| Formula | Symmetry | System | Method | Substitutional energy [eV] |
|---|---|---|---|---|
| rhombohedral tetraaluminium tricarbide | R-3m, no. 166 | manganese dopant on an aluminum site (site 2 of 2), sublattice concentration 1/16 | GAM | 0.56 |